Q: What does transition-state theory on HSE06-D3(BJ)//r²SCAN+rVV10 with a ωB97M-V cluster correction give for the reaction O-Ta(NMe2)4* + H2S → O-Ta(NMe2)3(SH)* + HNMe2 (co-reactant's ligand exchange; following O-H* + Ta(NMe2)5 → O-Ta(NMe2)4* + HNMe2; the grafted Ta is bonded to one O of the surface) on (101) surface of α-cristobalite SiO2 with 4.9 Q³ silanols per nm² (cell area 1.63 nm²) (remark: r2SCAN+rVV10 missed its lab check on barriers; a lower path may exist)?
A: The log10 of the barrier-crossing rate in s⁻¹ per vacant site from the gas phase at 100 °C and 1 Torr is 4.1, the log10 of the barrier-crossing rate in s⁻¹ per vacant site from the gas phase at 200 °C and 1 Torr is 3.7, the log10 of the barrier-crossing rate in s⁻¹ per vacant site from the gas phase at 300 °C and 1 Torr is 3.4, the log10 of the barrier-crossing rate in s⁻¹ per vacant site from the gas phase at 400 °C and 1 Torr is 3.2, the common logarithm of the rate coefficient in s⁻¹ for reaction from the adsorbed state at T = 100 °C is 8.4 and the common logarithm of the rate coefficient in s⁻¹ for reaction from the adsorbed state at T = 200 °C is 9.1.

Q: What does HSE06 on r²SCAN geometries give for AlAs (F-43m) with a substitutional silicon concentration of 1.4×10²¹ cm⁻³ (6.25% of the arsenic sublattice) (without spin-orbit coupling, periodic arrangement of neutral dopant atoms, undoped bulk r2SCAN cell dimensions) (remark: this method missed its lab check)?
A: The calculated bandgap shift upon doping, measured between the host-like band edges is -0.198 eV.

Task: estimate the ωB97M-V/C-PCM//B3LYP-D4 result for the aqueous cleavage of the Si-Si bond of SiH(OSiH3)2-SiH3 (a cluster model of silicon's native oxide) by water (helped by NH3) (with 3 extra explicit water molecules and 1 M etchant, via an associative route) (remark: this method missed its lab check; the change with temperature is unreliable).
Answer: log10 of the pseudo-first-order Eyring rate constant per bond in s⁻¹ at 80 °C and 1 mol/L etchant 2.8

Q: What does LAK on r²SCAN geometries give for an O atom (neighbours In at 2.06 Å (which has 6 O), In at 2.08 Å (5 O), In at 2.14 Å (6 O); 3.62 Å from the defect) at an O vacancy (charge 0; the missing O was bonded to 4 Zn; nearest metals Zn at 1.5 Å, Zn at 1.6 Å, Zn at 1.7 Å, Zn at 2.9 Å and Zn at 3.2 Å) in amorphous indium gallium zinc oxide with an atomic ratio of In:Ga:Zn = 5:1:6 (remark: such values missed their lab check; a learned potential made the glass)?
A: The C_Q (e²qQ/h) of ¹⁷O is 3.76 MHz and the EFG asymmetry parameter η is 0.53.